| crystal | symmetry | theory | result |
|---|---|---|---|
| Rb2OsO2F4 | C2/m | r2SCAN | shortest Os–O bond length 1.74 Å; shortest Os–F bond length 1.98 Å; shortest Rb–F bond length 2.95 Å |
| Ca2MnRh2 | C2/c | r2SCAN | average partial charge on calcium by Bader partitioning 1.32 e; average partial charge on manganese by Bader partitioning 0.27 e; average partial charge on rhodium by Bader partitioning -1.46 e |